Computed values

r²SCAN+rVV10 gives triclinic C15H10Br2O [P-1] a m_n* at 16° to the bc-plane normal of 2.3 m_e, an electron effective mass at 10° from the c axis of 4.8 m_e and an electron effective mass m* along a direction tilted 5° from the reciprocal axis b* of 7.0 m_e.
DFT-r2SCAN predicts that orthorhombic Ba2Ta2O7 [Cmcm] has a conduction-band effective mass along a of 0.53 m_e, an electron effective mass along the c axis of 3.6 m_e and an electron mass parallel to the b-axis of 6.3 m_e.
DFT-r2SCAN predicts that orthorhombic HoAgSe2 [P212121] has a conduction-band effective mass along a of 0.42 m_e, an electron mass parallel to the b-axis of 1.5 m_e and an electron effective mass along the c axis of 2.6 m_e.
r²SCAN+U predicts that triclinic Yb2Co(SO4)2(TeO3)2 [P-1] has an electron effective mass at 14° from the a axis of 22 m_e and an electron effective mass m* along a direction tilted 18° from the reciprocal axis b* of 34 m_e.
DFT-r2SCAN predicts that monoclinic Zn2Ta2O7 [C2/m] has an electron mass 32° off the ab-plane normal of 0.89 m_e, an electron effective mass at 32° from the a axis of 1.2 m_e and an electron mass parallel to the b-axis of 3.3 m_e.
DFT-r2SCAN gives rhombohedral CaSnS3 [R-3] an ab-plane effective electron mass of 1.2 m_e and an electron effective mass along the c axis of 1.1 m_e.
r²SCAN+U+rVV10 predicts that Rb3VCl6 [C2/c] has an electron effective mass along the c axis of 9.2 m_e and an electron mass parallel to the b-axis of 41 m_e.
DFT-r2SCAN predicts that monoclinic Ca3NCl3 [P21/m] has an electron mass parallel to the b-axis of 0.51 m_e, a conduction-band effective mass along a of 0.55 m_e and a m_e* (⊥ ab) of 3.4 m_e.
r²SCAN+rVV10 gives monoclinic Ba3As4O [P21/c] an electron mass parallel to the b-axis of 0.58 m_e, an electron effective mass at 3° from the a axis of 0.71 m_e and an electron mass 3° off the ab-plane normal of 3.3 m_e.
DFT-r2SCAN predicts that AlSbO4 [Cmmm] has a conduction-band effective mass along a of 0.28 m_e, an electron effective mass along the c axis of 0.30 m_e and an electron mass parallel to the b-axis of 0.42 m_e.
r²SCAN+rVV10 gives monoclinic C9H17NO3 [P21] an electron effective mass at 6° from [101] of 9.1 m_e, an electron mass parallel to the b-axis of 9.2 m_e and an electron effective mass at 21° from [10−1] of 33 m_e.
r²SCAN+rVV10 predicts that monoclinic Rb2PbPuTe4 [P2/m] has an electron mass parallel to the b-axis of 2.7 m_e and an electron effective mass at 3° from [10−1] of 22 m_e.